Task: estimate the LDA result for the Cd_Al defect in AlCsSe₂ [Ama2] (on 1 of 8 sublattice sites).
Answer: computed widest gap near the Fermi level 2.448 eV and computed gap between filled and empty levels 0.000 eV